crystal  symmetry  theory  remark  result
orthorhombic CaNb$_2$Se$_4$  No. 60  r2SCAN  -  magnetic moment 0.00 μB per atom
triclinic Ba$_4$Fe$_3$Cr(SO$_4$)$_8$  No. 1  r2SCAN+U  the magnetic order is undecided  maximum magnetic moment on an individual atom 3.47 μ_B; J$_s$ 0.14 T; lowest energy among non-FM spin configurations, referenced to FM -1 meV per magnetic atom